DFT results

HSE06 predicts that an antimony dopant on a silicon site in low quartz (silicon(IV) oxide) (0 charge state, S = 1/2, symmetry close to C1) has a total net spin on oxygen atoms of 0.61 electrons, a total net spin on antimony atoms of 0.38 electrons and a total net spin on silicon atoms of 0.01 electrons.